Simulation summary

CdAgZn (P-6m2)
functional: HSE06 hybrid DFT
K0: 74 GPa

RbAlC2O6 (R-3)
functional: HSE06 hybrid DFT
K0: 64 GPa

Ti3Bi2 (R-3m, no. 166)
functional: GGA-PBEsol
K0: 90 GPa

Rb3KS2 (P-4m2, no. 115)
functional: SevenNet-l3i5+D3(BJ) (machine-learned potential)
K0: 17 GPa

Mg3InAlS6 (R3m)
functional: rVV10
K0: 57 GPa

Ba4Pt (P2/m, no. 10)
functional: r2SCAN meta-GGA
K0: 11 GPa

TaPd2In (P4/mmm, no. 123)
functional: MACE-MPA-0 (machine-learned potential)
K0: 141 GPa

Hf3WSe5Te3 (P3m1)
functional: rVV10
K0: 35 GPa

Sn3PbGe8 (Cm, no. 8)
functional: r2SCAN meta-GGA
K0: 55 GPa

Na2SnTeO6 (R3, no. 146)
functional: SevenNet-l3i5 (machine-learned potential)
K0: 67 GPa

ZnB2GeO6 (R-3, no. 148)
functional: MACE-MPA-0 (machine-learned potential)
K0: 161 GPa

Ni3InSn2 (P6/mmm)
functional: HSE06 hybrid DFT
K0: 123 GPa

Pt2Se2ClF3 (P1, no. 1)
functional: r2SCAN+rVV10
K0: 27 GPa

ZrPdGe (P63mc, no. 186)
functional: GGA-PBEsol
K0: 150 GPa

Bi3SbO8 (P-1)
functional: MACE-MPA-0 (machine-learned potential)
K0: 93 GPa

Ta4GeC2P (P-6m2, no. 187)
functional: PET-OMAD-S (machine-learned potential)
K0: 216 GPa